{"compound": "diamond(111), with one H on each top C atom, after adsorbing 9.1 O per nm²", "system": "cell area 0.88 nm²", "method": "r2SCAN+rVV10", "remark": "from a provisional projection", "average ICOHP per O–C bond, added O bound to 1 C and 1 H [eV]": -11.27, "avg. O–C ICOBI, added O coordinated by 1 C and 1 H atoms": 0.93, "mean ICOHP of O–H pairs for added O bonded to 1 C and 1 H [eV]": -9.10, "mean O-H bond order ICOBI for added O bonded to 1 C and 1 H": 0.70}